Computed values

MACE-MPA-0 (machine-learned potential) predicts that Au replacing Ta in fergusonite GdTaO4 [C2/c, #15] (1 out of 4) has a substitution energy E_sub of 12.43 eV.
TPSS gives In replacing Ge (3-fold site) in rhombohedral ZrGe2N4 [R3m, #160] (1 out of 8) (remark: doubtful: it includes the strain energy of another functional's geometry) a substitution energy E_sub of 1.15 eV.
MACE-MPA-0 (machine-learned potential) predicts that Rb replacing Ba in Ruddlesden-Popper Ba2SnO4 (1 out of 10) has a substitution energy E_sub of 3.28 eV.
optB86b-vdW gives P replacing Ge (site 1 of 11) in monoclinic SnGe11 [Pm, #6] (1 out of 44) (remark: doubtful: it includes the strain energy of another functional's geometry) a substitution energy E_sub of 0.33 eV.